Simulation summary

## initially bare amorphous InGaZnO4, after adsorbing 1.7 HBr per nm², 1.16 nm² cell
r²SCAN+rVV10 results
remark: a rebuilt layer, which a real surface needn't reach; from a provisional projection; one patch of a glass that a learned potential made
mean ICOHP of the intact back bonds to O before the modification (surface Zn bonded to 1 Br of the added atoms): -2.17 eV
mean ICOHP of the intact back bonds to O after the modification (surface Zn bonded to 1 Br of the added atoms): -1.77 eV

## gaseous IrMe(CO)4, name: tetracarbonyl(methyl)iridium
ωB97M-V//ωB97X-D3(BJ) results
ground-state spin multiplicity: 1

## near-interface V_O, amorphous HfO2 on 1L WSe2, 2.0 Å into the amorphous HfO2 from interface 2, at a site bonded to 3 Hf
HSE06+D3(BJ) results
remark: one site in one model; one charge is only metastable; a lower structure may be missing; this method missed its lab check
vertical level above valence band of monolayer WSe2 (charge +1 to +2): 0.65 eV
relaxation energy after the vertical transition (charge +1 to +2): 1.15 eV
mass-weighted displacement ΔQ between the charge states (+2/+1): 5.8 amu^½ Å

## alpha-quartz SiO2 [P3221], B on Si's site next to interstitial Cu, charge -1, spin 1/2, about C2 symmetry, nucleus: O with 1 B at 1.51 Å, 1 Si at 1.61 Å and 1 Cu at 2.07 Å, 2.07 Å from the atom with the most spin, mean of 2 alike
DD-PBE0 on HSE06 geometries results
remark: this charge is never the stable one
isotropic ¹⁷O hyperfine coupling a: -9.70 MHz
axial ¹⁷O hyperfine coupling b (A∥ = a + 2b): -1.88 MHz
quadrupole coupling eQVzz/h of ¹⁷O: -5.83 MHz
net spin on the atom (in its Voronoi cell): 0.012 electrons

## In dangling bond (backed by two As and one O) with added F near the interface of HfO2 on In-terminated InAs(001), 0.2 Å into the InAs from interface 1, the upper cation-terminated (001) face of InAs against HfO2
HSE06 results
remark: one site in one model; the site was built around H, so may be tight; a lower structure may be missing; the passivant also bonds to other atoms; not checked against measurements
binding energy (positive if bound) relative to interstitial F 7.8 Å into the InAs (Fermi level at the VBM of InAs): 1.10 eV
binding energy (positive if bound) relative to interstitial F 7.8 Å into the InAs (Fermi level at mid-gap of InAs): 1.17 eV
binding energy (positive if bound) relative to interstitial F 7.8 Å into the InAs (Fermi level at the CBM of InAs): 1.17 eV

## amorphous Si3N4 with 4.3 NH2 and 4.3 NH per nm², reaction N-H* + Hf(OtBu)4 → N-Hf(OtBu)3* + tBuOH (Hf(OtBu)4 = tetrakis(tert-butoxo)hafnium) at a full inhibitor layer of butanal (bound by butanal → C4H8O*; 0.9 per nm²), 1.16 nm² cell
r²SCAN+rVV10 results
remark: not checked against measurements; its edge-sharing tetrahedra may be unusually reactive; one patch of a glass that a learned potential made; the separated products may be too high; the slab has a lower form
reaction energy (from the separated reactants to the separated products): -0.62 eV

## otherwise clean Si0.5Ge0.5(001)-2×1, strained to the lattice of Si (−2.0%), reaction SiH3* → SiH2* + H* (decomposition of an adsorbed fragment; the group's H moves to a surface Si atom that is three or more bonds from its site, and its Si atom bonds to a surface Ge atom that is two bonds from its site) at the two atoms of one dimer (Si-SiH3 and Si-H), 2.36 nm² cell
r²SCAN+rVV10 results
remark: this method missed its lab check on barriers; a spin crossing wasn't calculated; a state with two lone dangling bonds may have a lower, spin-polarized form; a structure isn't fully relaxed; one random arrangement of the alloy; the reference surface relaxed to a lower form
activation barrier: 1.00 eV
reverse barrier: 1.27 eV

## amorphous In2O3, H atom (neighbours In at 1.89 Å (which has 4 O), In at 1.92 Å (4 O); nearest O at 2.69 and 2.77 Å) at an O vacancy holding two H (charge 0; as two H on metals; the missing O was bonded to 4 In; nearest metals In at 2.1 Å, In at 2.4 Å, In at 2.7 Å, In at 2.8 Å and In at 3.5 Å)
LAK on r²SCAN geometries results
remark: such values missed their lab check, which had only other elements; a learned potential made the glass; includes a lasting rearrangement of the glass
quadrupole coupling C_Q of ²H: 0.051 MHz
field-gradient asymmetry η: 0.50

## CH3CCCCH2(a) → CH3CC(a) + CH2C(a), RhAl(110), Al/Rh termination
RPBE//rev-vdW-DF2 results
activation barrier from the adsorbed reactant: 1.46 eV

## molybdenum (110) surface, bare before adsorption, with 21.5 × 10¹⁴ F atoms/cm² adsorbed, removal of one surface atom as MoF5(g), 0.84 nm² cell
rev-vdW-DF2//r²SCAN+rVV10 results
remark: not checked against measurements; a rebuilt layer, which a real surface needn't reach; an upper bound
removal energy (at the easiest site found, with any ligands taken from the surface): 0.77 eV

## Er-doped anatase TiO2 with 2 Er substituting for Ti and 1 oxygen vacancy per 8 formula units, lowest arrangement found, stress-free, space group P1, the ideal anatase cell's axes a ≤ b, single domain at 0 K and fixed strain
PBEsol results
remark: the same calculation in r2SCAN+rVV10 missed its lab check; the anatase cell is probably only metastable; the anatase cell is partly reconstructed
mean static permittivity: 21.5
static permittivity along a: 17.7
static permittivity along b: 25.7
static permittivity along c: 21.0

## P63mc ZnO containing 2.6×10²¹ cm⁻³ of Sb_Zn substitutional defects (6.25% of Zn sites), periodic array of neutral dopants, at the undoped r2SCAN lattice, site symmetry 1, no spin-orbit coupling
r²SCAN results
remark: not checked against measurements; another form is close in energy, and other methods may prefer it
shift on doping of the lowest level into which the conduction band edge splits: -1.668 eV
spectral weight of the lowest level into which the conduction band edge splits: 16 %
shift on doping of the second-lowest level into which the conduction band edge splits: 0.685 eV
spectral weight of the second-lowest level into which the conduction band edge splits: 65 %

## the gas-phase dissociative ionization e⁻ + Se(CF3)Cl → Se(CF3) + Cl⁺ + 2 e⁻
r²SCAN-D4//ωB97X-D3(BJ) results
remark: not checked against measurements
thermochemical threshold energy at 0 K: 15.66 eV

## Σ3 (771)/(113) [1-10] asymmetric tilt grain boundary in gold, fcc phase
PBEsol + Landauer transport results
remark: the same calculation in r2SCAN missed its lab check
specific resistance: 0.133 fΩ m²
mean electron reflection probability (incident from the (771) grain): 11.6 %
mean electron reflection probability (incident from the (113) grain): 9.52 %
Landauer conductance per area: 0.7932 ×10¹⁵ S/m²

## gas-phase ligand exchange Ti(CH3CH(CH3)O)4 + AlH3 → TiH(CH3CH(CH3)O)3 + AlH2(CH3CH(CH3)O)
ωB97X-D3(BJ) results
Ti-O distance (reacting bond in the first reactant): 1.80 Å
Ti-O Mayer bond order (reacting bond in the first reactant): 0.97
Hirshfeld charge on the Ti in the first reactant: 0.60 e
Al-H distance (reacting bond in the second reactant): 1.59 Å
Al-H Mayer bond order (reacting bond in the second reactant): 0.95
Hirshfeld charge on the Al in the second reactant: 0.49 e

## the gas-phase dissociative ionization e⁻ + Zr(NH2) → Zr + NH2⁺ + 2 e⁻
r²SCAN-D4//ωB97X-D3(BJ) results
remark: not checked against measurements; a ground state's spin is unsure; an atom's spin-orbit lowering may be too small
thermochemical threshold energy at 0 K: 15.03 eV

## the aqueous reaction HF + SiCl(OH)2(NHSiH3) → SiH3(NH2) + SiFCl(OH)2, undissociated molecules at 1 mol/L in pure water, no explicit solvent
DLPNO-CCSD(T)/CBS//B3LYP-D4 plus ωB97M-V/SMD solvation results
remark: checked against only a few measurements; the continuum hydrates HF too weakly
Gibbs energy of reaction at 25 °C: -60.9 kJ/mol

## monoclinic HfO2 [P21/c], Os on Hf's site, net spin 1 μB at charge -3 and 0 μB at charge -4, in a metastable form at charge -3
HSE06 results
remark: one charge is never the lowest (negative U); such barriers missed their lab check, and real ones can be far lower
classical capture barrier from the configuration-coordinate curves (electron capture at charge -3): 0.06 eV
Marcus capture barrier (electron capture at charge -3): 0.06 eV

## 3C-silicon carbide, B_Si, 3C polytype, charge 0, spin 1/2, about C3v symmetry, nucleus: C with 4 Si at 1.89 to 1.90 Å, 2.96 Å from the atom with the most spin, mean of 3 alike
HSE06 results
isotropic ¹³C hyperfine coupling a: 14.2 MHz
axial ¹³C hyperfine coupling b (A∥ = a + 2b): 4.83 MHz
net spin on the atom (in its Voronoi cell): 0.043 electrons
net s spin on the atom (in its PAW sphere): 0.003 electrons
net p spin on the atom (in its PAW sphere): 0.025 electrons

## Ca and Nb co-doped wurtzite GaN (16.7% and 8.33% of cation sites, respectively), stress-free, one quasi-random Ga36Ca8Nb4N48 cell, single domain
PBEsol results
remark: not checked against measurements
piezoelectric constant e33: 1.07 C/m²
piezoelectric constant e31: -0.42 C/m²
piezoelectric constant e15: -0.30 C/m²
piezoelectric constant e31,f of a clamped film: -0.88 C/m²

## interstitial O in a stack of amorphous HfO2 between TaN(001) electrodes with 4.8 more O per nm², 3.2 Å inside the electrode from interface 1, 8.0×10¹³ per cm²
LAK results
remark: one site in one model; includes a wider rearrangement of the stack; not checked against measurements
formation energy at the electrode's Fermi level (against O2 molecules): -2.49 eV

## NiAl [Pm-3m], under a constant hydrostatic pressure of 4 GPa, in tension along [100], other stresses relaxed, stress and strain counted from the hydrostatic state
r²SCAN results
remark: not checked against measurements; approximate; only a few wavevectors were tested
true stress at the first instability (an elastic one): 32.4 GPa
engineering tensile strain at the first instability: 37.6 %

## gaseous IrF(NH2), name: amidofluoroiridium
binary-encounter-Bethe (BEB) theory on Hartree-Fock orbitals with an ωB97M-V threshold results
remark: not checked against measurements; Hartree-Fock's electronic state may differ from DFT's; a ground state's spin is unsure
electron-impact ionization rate coefficient (Maxwellian electrons, kT = 2 eV): 2.1e-16 m³/s
electron-impact ionization rate coefficient (Maxwellian electrons, kT = 3 eV): 1.7e-15 m³/s
electron-impact ionization rate coefficient (Maxwellian electrons, kT = 5 eV): 1.1e-14 m³/s
electron-impact ionization rate coefficient (Maxwellian electrons, kT = 10 eV): 5.7e-14 m³/s

## wurtzite ZnO [P63mc], vacancy of Zn next to interstitial H, charge +1, spin 1, about Cs symmetry, nucleus: Zn with 4 O at 1.94 to 2.01 Å, 2.01 Å from the atom with the most spin, mean of 2 alike, the higher in isotropic coupling's size of 2 such
DD-PBE0 on HSE06 geometries results
quadrupole coupling eQVzz/h of ⁶⁷Zn: 17.7 MHz
net spin on the atom (in its Voronoi cell): 0.006 electrons